First-principles data

At the DFT (r2SCAN) level, CsLiF2 (space group C2/c) shows a formation energy from the elements of -3.03 eV/atom. According to r2SCAN+U+rVV10, Rb3Fe2Cl9 (space group P-3m1) has a formation energy from the elements of -1.63 eV/atom. At the DFT (r2SCAN) level, PaAl8 (space group I4/mmm) shows a formation energy from the elements of -0.03 eV/atom. According to r2SCAN+rVV10, BrCl (space group P-1) has a formation energy from the elements of -0.02 eV/atom. According to DFT (PBE), KEuSiS4 (space group P21) has a formation energy from the elements of -1.30 eV/atom. According to DFT (r2SCAN), TaWOs (space group I4mm) has a formation energy from the elements of -0.02 eV/atom. According to DFT (r2SCAN), NiMn2TaO6 (space group P1) has a formation energy from the elements of -2.20 eV/atom. At the DFT (r2SCAN) level, Ca2Pd3Be (space group P63/mmc) shows a formation energy from the elements of -0.60 eV/atom. At the r2SCAN+U level, Li4Fe3O8 (space group P4332) shows a formation energy from the elements of -1.72 eV/atom. At the r2SCAN+U+rVV10 level, BaLaMnO4 (space group I4mm) shows a formation energy from the elements of -2.99 eV/atom. According to r2SCAN+rVV10, Cs4Au3I13 (space group Im-3) has a formation energy from the elements of -0.79 eV/atom. According to r2SCANh, GaAl3P4 (space group P63mc) has a formation energy from the elements of -0.70 eV/atom.